Crystal & Space group & Case & Functional & Remark & Highest-frequency Γ mode without LO–TO splitting [cm⁻¹] \\
\hline
Rb$_2$LiIrI$_6$ & P-3m1, no. 164 & at 1 GPa & hybrid DFT (HSE06) & without LO-TO splitting & 254 \\